Calculated properties

orthorhombic Ba2 Ca1 S3 (Immm), (100) surface plane, film 8.6 angstroms in thickness / DFT-HSE06 / IP 4.60 eV
trigonal Li2 N2 Ti1 (P-3m1), (11-20) surface plane, film 7.6 angstroms in thickness / HSE12s / IP 4.32 eV
orthorhombic H4 Pt1 Sr1 (Immm), (001) surface plane, film 7.0 angstroms in thickness / HSEsol / IP 6.84 eV
tetragonal As2 Ga2 In3 Sb3 (I-4m2), (100) surface plane, film 6.6 angstroms in thickness / DFT-r2SCAN / IP 4.64 eV
monoclinic Pb3 S2 Te3 Zn2 (Cm), (010) surface plane, film 4.1 angstroms in thickness / DFT-HSE06 / IP 5.47 eV
tetragonal Cs1 K1 S1 (P4/nmm), (100) surface plane, film 12.6 angstroms in thickness / DFT-PBEsol / IP 2.99 eV
tetragonal Ag1 C2 Na1 (P4/mmm), (110) surface plane, film 7.9 angstroms in thickness / DFT-PBEsol / IP 5.40 eV
Re1 Se1 Te1, S_Se (site 1 of 2) in a sheet, sublattice concentration 1/12 / SCAN+rVV10 (remark: doubtful) / IP 5.04 eV
Rb2PdN2O4Cl2 (Cmce), (001) surface, 11.6 Å film / DFT-PBEsol / IP 5.99 eV
Cd4AsSe2I (I-42m), (100) surface, 12.4 Å film / DFT (LDA) / IP 5.28 eV
tetragonal Cd3 Mg2 S5 (I-4m2), (100) surface plane, film 4.1 angstroms in thickness / DFT-r2SCAN / IP 6.39 eV
orthorhombic Cd1 Hg2 Te3 (F222), (110) surface plane, film 6.0 angstroms in thickness / DFT-PBEsol / IP 5.21 eV
monoclinic Mg2 N3 Ta1 (C2/c), (110) surface plane, film 9.9 angstroms in thickness / vdW-DF-C09 / IP 4.24 eV
monoclinic Cd3 S2 Se1 (Cc), (010) surface plane, film 10.9 angstroms in thickness / DFT-PBEsol / IP 5.83 eV
orthorhombic O3 Se1 Sr1 (Pnma), (100) surface plane, film 12.5 angstroms in thickness / DFT-r2SCAN / IP 5.78 eV
triclinic Cl3 K1 (P-1), (001) surface plane, film 7.6 angstroms in thickness / DFT-PBEsol / IP 7.13 eV